r2SCAN+rVV10 predicts that the reaction HfCl4 → HfCl3* + Cl* at a full inhibitor layer of pinacolborane (bound by HBpin → BC6H12O2* + ½ H2; 2.7 per nm²), less one molecule per cell, on Cu (111), bare (1.48 nm² periodic slab model) (remark: not checked against measurements; an unconfirmed saddle; the inhibitors move aside, over an unknown barrier) has a ΔE‡ relative to the separated reactants of -1.37 eV, an activation barrier relative to the adsorbed state of 0.25 eV and a TS energy on the inhibited surface relative to that on the uninhibited surface, each at its best site of -0.26 eV.

rev-vdW-DF2//r2SCAN+rVV10 gives the reaction GaCl3 → GaCl2* + Cl* at a full inhibitor layer of (dimethylamino)trimethylsilane (bound by SiMe3(NMe2) + H* → SiC3H9* + C2H7N; 2.5 per nm²) on amorphous HfO$_2$ with 6.7 OH per 100 Å² of surface (1.19 nm² periodic slab model) (remark: not checked against measurements; one patch of a glass that a learned potential made) a ΔE‡ relative to the separated reactants of -0.24 eV, an activation barrier relative to the adsorbed state of 1.31 eV, a TS energy on the inhibited surface relative to that on the uninhibited surface, each at its best site of 1.11 eV and an energy of the adsorbed products relative to the separated reactants of -0.25 eV.

r2SCAN+rVV10 gives the reaction Ru(acac)3 → Ru(acac)2* + acac* (Ru(acac)3 = tris(acetylacetonato)ruthenium) at a full inhibitor layer of aniline (bound by aniline → C6H6N* + ½ H2; 1.9 per nm²) on Ru (0001), bare (1.57 nm² periodic slab model) (remark: not checked against measurements; an unconfirmed saddle) a ΔE‡ relative to the separated reactants of 0.23 eV, an activation barrier relative to the adsorbed state of 1.29 eV and a TS energy on the inhibited surface relative to that on the uninhibited surface, each at its best site of 4.23 eV.

rev-vdW-DF2//r2SCAN+rVV10 predicts that the reaction O-H* + Ru(tmm)(CO)3 → O-Ru(CO)3(tmm·H)* (Ru(tmm)(CO)3 = tricarbonyl(trimethylenemethane)ruthenium) at a full inhibitor layer of (dimethylamino)trimethylsilane (bound by SiMe3(NMe2) + H* → SiC3H9* + C2H7N; 2.8 per nm²), less one molecule per cell, on wurtzite-type CoO(0001) surface with a bridging OH coverage of 5.7 nm⁻² (model of the native oxide of Co) (1.40 nm² periodic slab model) (remark: not checked against measurements; this method nearly closes the oxide's gap) has a ΔE‡ relative to the separated reactants of 0.98 eV, an activation barrier relative to the adsorbed state of 1.62 eV, a TS energy on the inhibited surface relative to that on the uninhibited surface, each at its best site of 0.54 eV and an energy of the adsorbed products relative to the separated reactants of -0.23 eV.

r2SCAN+rVV10 gives the reaction WF6 → WF5* + F* at a full inhibitor layer of acetic acid (bound by AcOH → C2H3O2* + ½ H2; 7.4 per nm²) on W (110), bare (1.48 nm² periodic slab model) (remark: not checked against measurements; from a constrained structure, not a true saddle; the inhibitors move aside, over an unknown barrier; the top may be a constrained point on the way into the layer) a ΔE‡ relative to the separated reactants of 1.80 eV and a TS energy on the inhibited surface relative to that on the uninhibited surface, each at its best site of 3.90 eV.

optB88-vdW//r2SCAN+rVV10 gives the reaction [C6H5N]H* + TiBr4 → [C6H5N]TiBr3* + HBr at a full inhibitor layer of aniline (bound by aniline → C6H6N* + ½ H2; 4.5 per nm²), less one molecule per cell, on pristine TiN(100) (1.78 nm² periodic slab model) (remark: not checked against measurements; from a constrained structure, not a true saddle; the top may be a constrained point on the way into the layer) a ΔE‡ relative to the separated reactants of -0.21 eV.

r2SCAN+rVV10 gives the reaction O-H* + Ru(EtCp)2 → O-Ru(EtCp)* + EtCpH (Ru(EtCp)2 = bis(ethylcyclopentadienyl)ruthenium) at a full inhibitor layer of octylphosphonic acid (bound by OctPO3H2 + OH* → PC8H18O3* + H2O; 4.1 per nm²), less one molecule per cell, on amorphous SiO$_2$ with 4.1 OH per 100 Å² of surface (1.45 nm² periodic slab model) (remark: not checked against measurements; from a constrained structure, not a true saddle; one patch of a glass that a learned potential made; the reference layer relaxed to a lower form; the slab has a lower form) a ΔE‡ relative to the separated reactants of 2.66 eV and an activation barrier relative to the adsorbed state of 3.39 eV.

rev-vdW-DF2//r2SCAN+rVV10 predicts that the reaction [C5H7O2]* + MoO2Br2 → Br* + [C5H7O2]MoO2Br* at a full inhibitor layer of acetylacetone (enol) (bound by Hacac → C5H7O2* + ½ H2; 3.3 per nm²) on Mo (110), bare (1.54 nm² periodic slab model) (remark: not checked against measurements; from a constrained structure, not a true saddle; the true top may be higher) has a ΔE‡ relative to the separated reactants of 0.62 eV.

rev-vdW-DF2//r2SCAN+rVV10 predicts that the reaction O-[C3H9Si]* + MoO2Cl2 → O-MoOCl2(O[C3H9Si])* at a full inhibitor layer of (dimethylamino)trimethylsilane (bound by SiMe3(NMe2) + H* → SiC3H9* + C2H7N; 2.3 per nm²), less one molecule per cell, on hydroxylated rutile SnO2(110), with 4.7 terminal OH and 4.7 bridging OH per nm² (1.29 nm² cell) (remark: not checked against measurements; a structure isn't fully relaxed; from a constrained structure, not a true saddle; sensitive to the slab's thickness) has a ΔE‡ relative to the separated reactants of 1.13 eV and an activation barrier relative to the adsorbed state of 1.71 eV.

HSE06-D3(BJ)//r2SCAN+rVV10 gives the reaction Ru(EtCp)2 → C14H17Ru* + H* (by C-H scission; Ru(EtCp)2 = bis(ethylcyclopentadienyl)ruthenium) at a full inhibitor layer of bis(dimethylamino)dimethylsilane (bound by SiMe2(NMe2)2 + H* → SiC4H12N* + C2H7N; 2.0 per nm²) on amorphous MoO$_3$ with 4.1 OH/nm² (model of the native oxide on Mo) (1.46 nm² periodic slab model) (remark: not checked against measurements; a structure isn't fully relaxed; from a constrained structure, not a true saddle; its electronic state is in doubt; one patch of a glass that a learned potential made) a ΔE‡ relative to the separated reactants of 1.30 eV, an activation barrier relative to the adsorbed state of 2.11 eV and a TS energy on the inhibited surface relative to that on the uninhibited surface, each at its best site of 1.31 eV.